Simulation summary

formula, space group, method, average electron effective mass [m_0]
rhombohedral BiInRb2I6, R3, optB88-vdW, 0.33